When dissolved Be in Zr (P63/mmc) is calculated with optB86b-vdW on r²SCAN geometries (remark: the same calculation in r2SCAN missed its lab check on differences between solutes), the activation energy for vacancy-mediated diffusion at equilibrium, referenced to the most stable site is 3.09 eV.

We ran RPBE on r²SCAN geometries on solute Cd atoms in Os (P6_3/mmc) (remark: the same calculation in r2SCAN missed its lab check on differences between solutes) and found that its activation energy for vacancy-mediated diffusion at equilibrium, referenced to the most stable site is 5.43 eV.